Calculations on the Zn(Ga)-V(As) complex in zinc-blende gallium arsenide (F-43m) (charge +1, spin 1/2, about Cs symmetry, nucleus: As with 4 Ga at 2.45 to 2.46 Å, 6.19 Å from the atom with the most spin) with DD-PBE0 on HSE06 geometries (remark: this charge is never the stable one; the sign means little, as η is near 1) yield a ⁷⁵As nuclear quadrupole coupling constant of -4.65 MHz.